Calculated properties

| Compound | Symmetry | Theory | Remark | B/G | Longitudinal acoustic velocity [km/s] | Shear-wave speed c$_{s}$ [km/s] | Mean acoustic wave velocity [km/s] | Debye characteristic temperature [K] | Minimum lattice thermal conductivity κ$_{min}$ [W/mK] |
|---|---|---|---|---|---|---|---|---|---|
| SrPdCuIn | R3m | r2SCAN | metallic, and in good metals electrons carry most of the heat | 2.35 | 3.57 | 1.86 | 2.08 | 216 | 0.49 |
| Sr3Lu4O9 | R32 | r2SCAN | - | 2.19 | 5.20 | 2.77 | 3.09 | 371 | 0.97 |